Simulation summary

VSn3S8 in P3m1 by r²SCAN+D3(BJ) => total magnetic moment per atom 0.08 Bohr magnetons per atom
Be2Hg3S4Se in Imm2 by DFT-HSE06 => calculated VBM–CBM gap 1.41 eV
Zn2Pb2SSe3 in P3m1 by MACE-MPA-0 (machine-learned potential) => ΔH_f -0.54 eV per atom
B6N3As2Sb in Cm by DFT-r2SCAN => D_calc 5.129 g/cm3, ⟨d_NN⟩ 1.715 angstrom, unit-cell edge length a 10.08 angstrom, lattice parameter b 3.077 angstrom, c 8.698 angstrom, β (conventional cell) 114.7 deg
Co5Ni7 in Cmmm by EAM (force field) => G_VRH 75.82 GPa, Young's modulus (Voigt–Reuss–Hill average) 199.3 GPa, ν_H 0.315, polycrystalline longitudinal elastic wave velocity v_l 5.621 km/s, v_t (polycrystal) 2.924 km/s, Debye temperature (elastic) 437.9 K
La2Y2O4I3Br in I4mm, using the La2Bi2O4I3Br cell parameters by HSE06+D3 => ⟨d_NN⟩ 2.659 angstrom, ⟨d⟩ from the Y site to its 4 NNs 2.266 angstrom
Ir4ZnGa3 in R-3m by DFT-r2SCAN => electronic density of states near the Fermi level (within about 0.2 eV) 0.147 states/eV per atom
ScPd6Sn2 in P-62m by DFT-r2SCAN => ΔH_f -0.62 eV per atom
potassium hexafluoroiridate(IV) (K2IrF6) in P-3m1 by DFT (LDA) => total magnetic moment per atom 0.11 Bohr magnetons per atom
orthorhombic Ti3Sn, -4.5% biaxial strain parallel to (001) by PET-MAD-S 1.6 (machine-learned potential) => energy relative to the unstrained structure 55.95 meV/atom, ⟨σ_∥⟩ (tension positive) -11.91 GPa
V2MoO6 in P-31m by MACE-MPA-0 (machine-learned potential) => G_VRH 53.74 GPa, Young's modulus (Voigt–Reuss–Hill average) 145.9 GPa, C11 246.9 GPa, C12 169.0 GPa, C13 125.5 GPa, C33 218.4 GPa
BeCd3Te4 in I-42m by DFT-HSE06 => calculated direct gap E_g,dir 1.999 eV
CuInSn in Fmm2 by PET-OMAD-S (machine-learned potential) => v_t (polycrystal) 1.570 km/s, Debye temperature (elastic) 190.8 K
C14H14N4S4 in P-1 by rVV10 => min. optical phonon freq. at Γ (imag. as negative) 56.74 1/cm
La6SbBi5 in C2/m, uniaxial [100] strain of +0.75% by DFT-r2SCAN => longest center-to-vertex distance in the Sb coordination polyhedron 3.305 angstrom, mean transverse normal strain -0.215 %
W4MoGe3 in I4/mcm, on the lattice of Nb4MoGe3 by PET-MAD-S 1.6 (machine-learned potential) => C44 41.66 GPa, ν_H 0.325, polycrystalline longitudinal elastic wave velocity v_l 4.125 km/s, v_t (polycrystal) 2.102 km/s, Debye temperature (elastic) 276.4 K
Ti3Co2PdSi3 in Amm2 by DFT-PBEsol (remark: doubtful: two programs disagree under PBEsol) => extinction coefficient at 589 nm 3.246
Sb4O2S2TeSe in P-1, P-1 chemical order, 67% hetero-pairs by LC-ωPBE (remark: doubtful: it includes the strain energy of another functional's geometry) => relative energy vs. Cm ordering 5.642 meV/atom
GaBr2I in C2/m, under 2 GPa by optB88-vdW => conduction-band effective mass 0.50 m₀
HfTiS2Se2 in Cm by optB88-vdW (remark: doubtful: it includes the strain energy of another functional's geometry) => ΔH_f -1.45 eV per atom
MnAu6Zn in C2/m by MS1 => electronic density of states near the Fermi level (within about 0.2 eV) 0.347 states/eV per atom, spin polarisation of the electronic states near the Fermi level -19.17 %, largest on-site spin moment 4.203 Bohr magnetons
W4Se5S3 in Cm by HSEsol => calculated VBM–CBM gap 1.45 eV
CaAu5Si2 in Immm, uniaxial [010] strain of -0.5% by DFT-r2SCAN => unit-cell edge length a 4.267 angstrom, lattice parameter b 7.101 angstrom, c 10.04 angstrom, D_calc 11.80 g/cm3, ⟨d_NN⟩ 2.506 angstrom, shortest bond length from Ca to its first coordination sphere 3.326 angstrom
Mg3TeSe2 in Immm by MS0 (remark: doubtful) => conduction-band effective mass 0.27 m₀